surface reaction CHNH(ads) → HCN(ads) + H(ads) on the Mo/N-terminated (001) plane of β-Mo2N | rev-vdW-DF2 | breaking N-H bond distance at the TS: 1.56 Å | magnitude of the TS imaginary frequency with the slab atoms held fixed: 1079 cm⁻¹ | net Bader charge of the adsorbate at the transition state: -1.15 e | zero-point energy contribution to the forward activation barrier: -0.18 eV
the reaction CH2NH2* → CH2NH* + H* on Ru(0001) | rev-vdW-DF2 | breaking N-H bond distance at the TS: 1.41 Å | magnitude of the TS imaginary frequency with the slab atoms held fixed: 1175 cm⁻¹ | net Bader charge of the adsorbate at the transition state: -0.32 e | zero-point energy contribution to the forward activation barrier: -0.16 eV
(CH3)3CNH2* → (CH3)3CNH* + H* on W(110) | rev-vdW-DF2 | breaking N-H bond distance at the TS: 1.34 Å | magnitude of the TS imaginary frequency with the slab atoms held fixed: 1291 cm⁻¹ | net Bader charge of the adsorbate at the transition state: -0.32 e | zero-point energy contribution to the forward activation barrier: -0.19 eV
reaction Ta((CH3)3CN)(NH3)* → Ta((CH3)3CN)(NH2)* + H* on N-terminated ε-TaN(10-11) | rev-vdW-DF2 | breaking N-H bond distance at the TS: 1.33 Å | magnitude of the TS imaginary frequency with the slab atoms held fixed: 1233 cm⁻¹ | net Bader charge of the adsorbate at the transition state: 0.42 e | zero-point energy contribution to the forward activation barrier: -0.16 eV
N2H4* + Br* → NH2NH* + HBr* on Mo(110) predosed to 3.6 Br per nm², 1.12 nm² of surface per periodic cell | rev-vdW-DF2 | breaking N-H bond distance at the TS: 2.41 Å | hydrogen-bromine distance in the activated complex (bond being formed): 1.47 Å | magnitude of the TS imaginary frequency with the slab atoms held fixed: 237 cm⁻¹ | net Bader charge of the adsorbate at the transition state: -0.45 e | zero-point energy contribution to the forward activation barrier: -0.19 eV